Computed values

WSi2 (space group #139), decohesion between adjacent (111) planes, C11b structure, cleaved between layers 0.37 Å apart, both surfaces Si-terminated
functional: r2SCAN meta-GGA
cohesive stress at a rigid separation of 1.4 Å: 20.8 GPa
cohesive stress at a rigid separation of 1.9 Å: 8.57 GPa
cohesive stress at a rigid separation of 2.6 Å: 2.70 GPa
cohesive stress at a rigid separation of 3.6 Å: 0.76 GPa

baddeleyite (ZrO2), Ru atom occupying a Zr lattice site, charge 0, spin 1, about C1 symmetry, nucleus: O with 3 Zr at 2.07 to 2.15 Å, 2.8 Å from the atom with the most spin
functional: HSE06 hybrid DFT
p-orbital spin population in the atom's PAW sphere: 0.018 electrons

short-circuited TiN(111)/wz-Al0.67Sc0.33N(0001)/TiN(111) heterostructure with each electrode terminated by its Ti plane, 8 cation planes thick, ordered alloy with zigzag chains of the rarer cation, rock-salt TiN strained to fit the film, abrupt single-domain model, with Ru in place of the metal of the electrode's first plane at its top interface
functional: RPBE on r2SCAN+rVV10 geometries
remark: not checked against measurements; the electrode is strained by up to 5.6%; an electrode reconstructed; such voltages were far off in lab checks, mostly with the wrong sign
built-in voltage V_bi (top minus bottom electron barrier, D = 0): 0.51 V

In-Zn-O in the amorphous phase (In:Zn at. ratio 1:3), In atom (neighbours O at 2.07, 2.09, 2.18 and 2.21 Å; nearest metal Zn at 2.99 Å; 2.61 Å from the defect) at an O vacancy holding one H (charge 0; as H on metal; the missing O was bonded to 2 In and 2 Zn; nearest metals In at 2.0 Å, Zn at 2.1 Å, Zn at 2.3 Å, In at 2.6 Å and Zn at 2.7 Å)
functional: LAK on r2SCAN geometries
remark: not checked against measurements; a learned potential made the glass; it may ionize in a larger cell; the isotropic part lacks core polarization; this form is never the stable one in HSE06
isotropic hyperfine constant A_iso of ¹¹⁵In: 1004 MHz
¹¹⁵In A-tensor principal value (smallest by absolute value): 953 MHz
principal ¹¹⁵In hyperfine coupling constant of intermediate magnitude: 955 MHz
largest-magnitude principal value of the ¹¹⁵In hyperfine tensor: 1102 MHz